Compound, Symmetry, Method, Remark, "E_mix (ref. BaPbOsO₆ and BaSnOsO₆, both P312) [meV atom⁻¹]"
Ba₂SnPbOs₂O₁₂, "C2, No. 5", LDA, doubtful: it includes the strain energy of another functional's geometry, 4.575